DFT results

compound & space group & system & theory & remark & result & lab value \\
\hline
hexagonal AlLa$_3$MgS$_7$ & P6$_3$ & - & GGA-PBEsol & - & heat of formation -1.92 eV/atom & - \\
trigonal MnScCsBr$_6$(11-20) & P312 & film 10.2 angstroms in thickness & r²SCAN+rVV10 & doubtful: it includes the strain energy of another functional's geometry & surface formation energy 0.26 J/m2 & - \\
SrMg6In6 & C2/m & neutral In-on-Mg antisite (site 2 of 2), 26-atom cell, from the pure elements & PET-OMat-S (machine-learned potential) & - & ΔE$_f$ 0.15 eV & - \\
orthorhombic ZnP$_2$ & Pna2$_1$ & Sb-on-P substitution (site 1 of 2), 1 of 16 replaced & GGA-PBEsol & - & calculated width of the largest electronic gap close to E$_F$ 1.007 eV; calculated energy gap between occupied and unoccupied states 1.007 eV & undoped ZnP2 (β): band gap = 1.6 eV (single crystal, direct, forbidden transition, E perpendicular to c, optical absorption) \\
Ti3TaIn2 & P4/mmm & (110) surface, 7.0 Å film & HSE & - & calculated band gap 0.00 eV & - \\
monoclinic SnNbTe$_2$SSe & Pm & - & HSE06+D3(BJ) & doubtful: it includes the strain energy of another functional's geometry & NbSnS$_3$Se–NbSnTe$_3$Se mixing energy (Pm endmembers as reference) 8.604 meV/atom & - \\
Cu7Ge & Fm-3m & - & r²SCAN+SOC & doubtful & mean density of states in a window of roughly ±0.4 eV centred on E$_F$ 0.292 states/eV per atom & - \\
Hf3Cu6Ga5 & C2/m & - & mBEEF & - & mean density of states in a window of roughly ±0.4 eV centred on E$_F$ 0.389 states/eV per atom & - \\
Zr4InN3 & P63/mmc & neutral Zr vacancy (3-fold site), 48-atom cell, from the pure elements & r²SCAN & - & ΔE$_f$ 3.10 eV & - \\
HgB4O7 & Pmn21 & Al substituting for Hg, 1 in 4 & r²SCAN & doubtful: the result may have an error that comes from the set-up or the analysis & average of the 5 shortest interatomic distances from the doping site 1.967 Å & - \\
trigonal Al$_4$CuAg & P3m1 & neutral Ag-on-Al antisite defect (site 4 of 4), 24-atom supercell & r²SCAN & - & mean density of states in a window of roughly ±0.4 eV centred on E$_F$ 0.308 states/eV per atom & - \\
CuC$_4$N$_2$H$_4$Cl$_2$ & - & two-dimensional (2D) nanosheet & TASK & - & electron affinity (EA) 4.69 eV & - \\
tetragonal PtRh$_4$Ta$_5$(1 1 0) & P4/mmm & film 8.0 angstroms in thickness & r²SCAN & - & workfunction 4.55 eV & - \\
tetragonal CuScMg$_2$ & I4/mmm & - & HSE & doubtful: it includes the strain energy of another functional's geometry & heat of formation -0.13 eV/atom & - \\
orthorhombic BiCaO$_2$I(1 1 0) & Cmcm & film 10.5 angstroms in thickness & HSE & - & calculated minimum vertical band gap 4.093 eV & - \\
orthorhombic ZrSSe & Pmn2$_1$ & two-dimensional (2D) nanosheet, 1-layer-thick film & TASK & - & ionization potential 6.38 eV & - \\
Fe12ZnInGe2 & I4/mmm & - & SevenNet-l3i5 (machine-learned potential) & - & heat of formation -0.06 eV/atom & - \\
trigonal Pd$_6$Y$_2$P$_3$ & P31m & neutral P self-interstitial, 33 atoms per supercell, pure elements as reference & HSE & doubtful: it includes the strain energy of another functional's geometry & ΔE$_f$ -0.58 eV & - \\
Sb3AsS6 & - & sheet & rev-vdW-DF2 & doubtful & ionization potential 5.58 eV & - \\
arsenopyrite-type FeAsSe & - & - & GGA-PBEsol & - & heat of formation -0.44 eV/atom & - \\
cubic V$_4$NbZr & F-43m & Sc-on-Zr substitution, 1 of 4 replaced & GGA-PBEsol & - & mean density of states in a window of roughly ±0.4 eV centred on E$_F$ 1.585 states/eV per atom & - \\
monoclinic AlInSe$_2$(0 1 0) & Cc & film 13.0 angstroms in thickness & GGA-PBEsol & - & mean nearest-neighbour distance 2.480 Å; film thickness (nucleus to nucleus) 11.73 Å; minimum atomic pair distance r$_{min}$ 2.301 Å & - \\
monoclinic Co$_2$Ge$_3$O$_8$(1 0 0) & C2/m & film 9.5 angstroms in thickness & rigid-ion Morse (force field) & - & surface formation energy 0.86 J/m2 & - \\
trigonal VCrRbCl$_6$ & P312 & - & GGA-PBEsol & - & effective mass of electrons 3.26 m_0 & - \\
tetragonal Pd$_3$Ca$_2$(1 0 1) & P4/mbm & film 10.7 angstroms in thickness & r²SCAN & - & workfunction 2.96 eV & - \\
tetragonal Mg$_2$BaAs$_2$(1 0 0) & I4/mmm & film 8.6 angstroms in thickness & TASK & - & ionization potential 3.90 eV & - \\
L21 AlCo$_2$Mn & - & - & HSE & - & mean density of states in a window of roughly ±0.4 eV centred on E$_F$ 0.472 states/eV per atom; near-E$_F$ spin polarization -44.78 %; maximum spin magnetic moment on a single atom 3.910 μ_B & - \\
triclinic BiSn$_5$Cu$_5$Au & P1 & neutral Cu vacancy defect (site 3 of 5), 24-atom supercell & r²SCAN & - & mean density of states in a window of roughly ±0.4 eV centred on E$_F$ 0.373 states/eV per atom & - \\
hexagonal CdRbCO$_3$F & P-6c2 & Na-on-Rb substitution, 1 of 6 replaced & PET-MAD-S 1.6 (machine-learned potential) & - & ΔE$_{sub}$ 0.65 eV & - \\
tetragonal Sn$_4$AuNi & P4/mmm & neutral C interstitial defect, 24 atoms per supercell, pure elements as reference & BEEF-vdW & doubtful: it includes the strain energy of another functional's geometry & ΔE$_f$ 3.49 eV & - \\
monoclinic RhCoAs$_2$ & P2$_1$/m & - & GGA-PBEsol & - & V/N 14.1 Å^3/atom & - \\
rhombohedral Pb$_2$AgLiCl$_6$ & R3 & neutral O interstitial defect, 40 atoms per supercell, pure elements as reference & AM05 & doubtful: it includes the strain energy of another functional's geometry & ΔE$_f$ 0.93 eV & - \\